| Compound | Symmetry | System | Method | Remark | Result |
|---|---|---|---|---|---|
| alpha-quartz SiO2 | P3221 | interstitial K, in the lowest form on its migration path | HSE06 | depends on the cell's size; not checked against measurements | min eig(Pij), elastic dipole tensor, q = +1, EF − E_VBM = 0 (positive for expansion) 2.4 eV; middle eigenvalue of the elastic dipole tensor, charge state +1, EF at the valence band maximum (positive for lattice expansion) 5.1 eV; most positive principal value of the elastic dipole tensor for charge state +1, Fermi level pinned at the VBM (positive for an expansive defect) 10.6 eV |
| 4H-SiC | P63mc, #186 | point defect O(C), lowest-energy structure taken separately for each charge | r2SCAN | not checked against measurements | algebraically smallest eigenvalue of Pij, the elastic dipole tensor, in the 0 charge state (positive if the crystal expands) -8.1 eV; middle principal value of the elastic dipole tensor Pij at q = 0 (positive = expands the crystal) 3.0 eV; highest principal component of the elastic dipole tensor, P_max (charge state 0, positive for expansion of the host) 17.0 eV |
| monoclinic ZrO2 | - | nearest-neighbor Ge(Zr)–V(O) pair, lowest-energy structure taken separately for each charge | r2SCAN | not checked against measurements | algebraically smallest eigenvalue of Pij, the elastic dipole tensor, in the 0 charge state (positive if the crystal expands) 1.5 eV; middle principal value of the elastic dipole tensor Pij at q = 0 (positive = expands the crystal) 5.0 eV; highest principal component of the elastic dipole tensor, P_max (charge state 0, positive for expansion of the host) 5.8 eV |
| CuAu-I ordered InGaAs2 | P-4m2 | vacancy of In, an ordered alloy, in its lowest form at each charge | DD-r2SCAN | not checked against measurements | min eig(Pij), elastic dipole tensor, q = -2, EF − E_VBM = 0 (positive for expansion) -18.0 eV; middle eigenvalue of the elastic dipole tensor, charge state -2, EF at the valence band maximum (positive for lattice expansion) -9.8 eV; most positive principal value of the elastic dipole tensor for charge state -2, Fermi level pinned at the VBM (positive for an expansive defect) -3.4 eV |
| m-HfO2 | - | nearest-neighbor W(Hf)–V(O) pair, lowest-energy structure taken separately for each charge | r2SCAN | the supercell may bias an open shell's anisotropy; not checked against measurements | algebraically smallest eigenvalue of Pij, the elastic dipole tensor, in the 0 charge state (positive if the crystal expands) -6.7 eV; middle principal value of the elastic dipole tensor Pij at q = 0 (positive = expands the crystal) -4.6 eV; highest principal component of the elastic dipole tensor, P_max (charge state 0, positive for expansion of the host) -3.9 eV |
| wurtzite GaN | - | point defect Ga(i), lowest-energy structure taken separately for each charge | DD-r2SCAN | not checked against measurements | min eig(Pij), elastic dipole tensor, q = +3, EF − E_VBM = 0 (positive for expansion) 12.3 eV; middle eigenvalue of the elastic dipole tensor, charge state +3, EF at the valence band maximum (positive for lattice expansion) 22.3 eV; most positive principal value of the elastic dipole tensor for charge state +3, Fermi level pinned at the VBM (positive for an expansive defect) 22.3 eV |
| diamond (C) | - | point defect Ru(C), lowest-energy structure taken separately for each charge | r2SCAN | - | min eig(Pij), elastic dipole tensor, q = +1, EF − E_VBM = 0 (positive for expansion) 33.1 eV; middle eigenvalue of the elastic dipole tensor, charge state +1, EF at the valence band maximum (positive for lattice expansion) 33.1 eV; most positive principal value of the elastic dipole tensor for charge state +1, Fermi level pinned at the VBM (positive for an expansive defect) 40.4 eV |
| beta-Si3N4 | P63/m | Os on Si's site, in its lowest form at each charge | DD-r2SCAN | the supercell may bias an open shell's anisotropy; not checked against measurements | min eig(Pij), elastic dipole tensor, q = +1, EF − E_VBM = 0 (positive for expansion) 5.2 eV; middle eigenvalue of the elastic dipole tensor, charge state +1, EF at the valence band maximum (positive for lattice expansion) 13.8 eV; most positive principal value of the elastic dipole tensor for charge state +1, Fermi level pinned at the VBM (positive for an expansive defect) 15.1 eV |